{"formula": "Sc8P3Te3S", "sg": "R-3m", "xc": "r2SCAN-L", "density of states within about 0.4 eV of the Fermi level [states/eV per atom]": 0.539}
{"formula": "Co3ZnC", "sg": "R-3m", "xc": "BEEF-vdW", "density of states within about 0.4 eV of the Fermi level [states/eV per atom]": 0.954, "spin polarisation near the Fermi level [%]": -30.50, "largest spin moment on one atom [μB]": 0.419}